- Ca3Mg3In2 (P-62m): PBEsol volume 28.5 Å³/atom
- HfPt₇ (Fm3̄m): r2SCAN phonon-limited resistivity at 300 K 16.2 μΩ cm